Calculated properties

When cubic Bi2Sn2O7(110)/tetragonal AlInAs2(100) [zincblende (110)] is calculated with r²SCAN+rVV10 with HSE06 band edges, the ΔE_v (film relative to the substrate) is -1.93 eV and the ΔE_c (film relative to the substrate) is 0.04 eV. We ran r²SCAN+rVV10 with HSE06 band edges on zinc-blende ZnTe(110)/cubic PbTe(100) (remark: this method missed its lab check) and found that its ΔE_v (film relative to the substrate) is -0.25 eV and its ΔE_c (film relative to the substrate) is 1.58 eV. We ran r²SCAN+rVV10 on F-43m GaSb(100) on I-42d ZnSnAs2(100), fit 3 (remark: not checked against measurements) and found that its ΔE_v (film relative to the substrate) is 0.40 eV and its ΔE_c (film relative to the substrate) is 0.42 eV. When R-3 Ba2BiSbO6(01-12) on Pm-3m SrTiO3(100) is calculated with r²SCAN+rVV10 with HSE06 band edges, the ΔE_v (film relative to the substrate) is 1.07 eV and the ΔE_c (film relative to the substrate) is 0.33 eV. When tetragonal AlInP2(001) [zincblende (100)]/chalcopyrite MgGeP2(001), coincidence cell 2 is calculated with r²SCAN+rVV10 (remark: not checked against measurements), the ΔE_v (film relative to the substrate) is 0.02 eV and the ΔE_c (film relative to the substrate) is 0.14 eV. We ran r²SCAN+rVV10 with HSE06 band edges on cubic BP(100)/layered antiperovskite Na4OI2(001) and found that its ΔE_v (film relative to the substrate) is 0.40 eV and its ΔE_c (film relative to the substrate) is -1.38 eV. We ran r²SCAN+rVV10 with HSE06 band edges on tetragonal Pb2ZrTiO6(110) [perovskite (100)]/monoclinic Li3TaO4(001) and found that its ΔE_v (film relative to the substrate) is 1.15 eV and its ΔE_c (film relative to the substrate) is -1.90 eV. We ran r²SCAN+rVV10 with HSE06 band edges on rhombohedral GeTe(11-20)/zinc-blende AlSb(110) (remark: this method missed its lab check) and found that its ΔE_v (film relative to the substrate) is 0.41 eV. When I-42d MgGeAs2(001) on F-43m InP(100) is calculated with r²SCAN+rVV10 with HSE06 band edges (remark: not checked against measurements), the ΔE_v (film relative to the substrate) is 0.20 eV. When P42/nmc ZrO2(001) on Cmc21 SrBi2Ta2O9(100) is calculated with r²SCAN+rVV10 with HSE06 band edges, the ΔE_v (film relative to the substrate) is -0.22 eV and the ΔE_c (film relative to the substrate) is 1.73 eV. When I-42d ZnSnAs2(100) on P-4m2 AlInAs2(001) [zincblende (100)], fit 3 is calculated with r²SCAN+rVV10 with HSE06 band edges (remark: not checked against measurements), the ΔE_v (film relative to the substrate) is 0.34 eV. We ran r²SCAN+rVV10 with HSE06 band edges on P21/m HfSe3(001) on Fddd BaAu2P4(001) and found that its ΔE_v (film relative to the substrate) is -0.17 eV and its ΔE_c (film relative to the substrate) is -0.11 eV. We ran r²SCAN+rVV10 with HSE06 band edges on rhombohedral Bi2Te3(0001)/monoclinic AlNbO4(20-1) and found that its ΔE_v (film relative to the substrate) is 1.29 eV and its ΔE_c (film relative to the substrate) is -3.74 eV. We ran r²SCAN+rVV10 with HSE06 band edges on orthorhombic PtO2(110)/tetragonal InGaSb2(001) [zincblende (100)] (remark: this method missed its lab check) and found that its ΔE_v (film relative to the substrate) is -0.85 eV. When orthorhombic Ta3N5(001)/CdSb-type ZnAs(001) is calculated with r²SCAN+rVV10 with HSE06 band edges, the ΔE_v (film relative to the substrate) is -1.62 eV and the ΔE_c (film relative to the substrate) is -0.30 eV. We ran r²SCAN+rVV10 with HSE06 band edges on R3m GeTe(11-20) on P-4m2 AlInAs2(001) [zincblende (100)] (remark: this method missed its lab check) and found that its ΔE_v (film relative to the substrate) is 0.58 eV. When chalcopyrite MgGeAs2(001)/tetragonal CdSnP2(100), coincidence cell 3 is calculated with HSE (remark: not checked against measurements), the ΔE_v (film relative to the substrate) is 0.20 eV. When F-43m ZnTe(110) on C2/m BiSe2(100) is calculated with r²SCAN+rVV10 with HSE06 band edges, the ΔE_v (film relative to the substrate) is -0.27 eV and the ΔE_c (film relative to the substrate) is 1.06 eV. We ran r²SCAN+rVV10 with HSE06 band edges on trigonal BaMg2Bi2(0001)/orthorhombic RuP2(101) (remark: this method missed its lab check) and found that its ΔE_v (film relative to the substrate) is 0.53 eV. When R3m InSe(0001) on R-3m Bi2Te3(0001) is calculated with r²SCAN+rVV10 with HSE06 band edges, the ΔE_v (film relative to the substrate) is -0.30 eV and the ΔE_c (film relative to the substrate) is 0.74 eV. When tetragonal AlGaAs2(001) [zincblende (100)]/orthorhombic ZnSb(100) is calculated with r²SCAN+rVV10 with HSE06 band edges (remark: this method missed its lab check), the ΔE_v (film relative to the substrate) is -0.36 eV and the ΔE_c (film relative to the substrate) is 0.81 eV. We ran r²SCAN+rVV10 on F-43m CuBr(110) on I-42d CuInS2(110) (remark: this method missed its lab check) and found that its ΔE_v (film relative to the substrate) is -0.22 eV and its ΔE_c (film relative to the substrate) is 0.30 eV. When tetragonal BaTe3(100)/rhombohedral Bi2Te3(0001) is calculated with r²SCAN+rVV10 with HSE06 band edges, the ΔE_v (film relative to the substrate) is -0.25 eV and the ΔE_c (film relative to the substrate) is 1.04 eV. We ran r²SCAN+rVV10 with HSE06 band edges on trigonal BaMg2Bi2(10-11)/trigonal SrMg2Sb2(10-11) (remark: this method missed its lab check) and found that its ΔE_v (film relative to the substrate) is 0.85 eV. We ran r²SCAN+rVV10 with HSE06 band edges on P42/nmc ZrO2(101) on 6H SiC(0001)B and found that its ΔE_v (film relative to the substrate) is -3.36 eV and its ΔE_c (film relative to the substrate) is -0.58 eV. When Pnma Cd2GeAs4(001) on R-3m SrCeN2(10-14) is calculated with r²SCAN+rVV10 with HSE06 band edges, the ΔE_v (film relative to the substrate) is 1.27 eV and the ΔE_c (film relative to the substrate) is 0.03 eV. We ran r²SCAN+rVV10 with HSE06 band edges on P-3m1 SrMg2Bi2(10-11) on R-3m B(10-11) (remark: this method missed its lab check) and found that its ΔE_v (film relative to the substrate) is 0.10 eV. We ran r²SCAN+rVV10 with HSE06 band edges on Pnma SrCaGe(001) on P3221 SiO2(10-10) and found that its ΔE_v (film relative to the substrate) is 5.75 eV and its ΔE_c (film relative to the substrate) is -1.27 eV. We ran r²SCAN+rVV10 with HSE06 band edges on orthorhombic CaH2(001)/cubic C(110) (remark: this method missed its lab check) and found that its ΔE_v (film relative to the substrate) is -0.31 eV and its ΔE_c (film relative to the substrate) is -1.55 eV. When tetragonal Ga2AsP(001) [zincblende (100)]/orthorhombic Bi2TeO6(010) is calculated with r²SCAN+rVV10 with HSE06 band edges (remark: this method missed its lab check), the ΔE_v (film relative to the substrate) is 1.61 eV and the ΔE_c (film relative to the substrate) is 0.44 eV. We ran r²SCAN+rVV10 with HSE06 band edges on orthorhombic BaZnOS(010)/cubic Ge(100) (remark: this method missed its lab check) and found that its ΔE_v (film relative to the substrate) is -3.16 eV and its ΔE_c (film relative to the substrate) is -0.45 eV. We ran r²SCAN+rVV10 with HSE06 band edges on cubic Rb2SnCl6(110)/cubic Ca3BiN(110) (remark: this method missed its lab check) and found that its ΔE_v (film relative to the substrate) is -3.86 eV and its ΔE_c (film relative to the substrate) is -0.69 eV.